Task: estimate the r2SCAN+rVV10 result for a free-standing (101) slab of tetragonal (P42/nmc) ZrO2 with 5 cation layers (clean surfaces, biaxial strain ε = -3%, indices of the 3.6 × 3.6 × 5.2 Å bulk cell) (remark: not checked against measurements).
Answer: layer-averaged bond length for cation layer 1 (layer 1 outermost, both faces averaged) 2.165 Å, layer-averaged bond length for cation layer 2 (layer 1 outermost, both faces averaged) 2.158 Å and layer-averaged bond length for cation layer 3 (layer 1 outermost, both faces averaged) 2.155 Å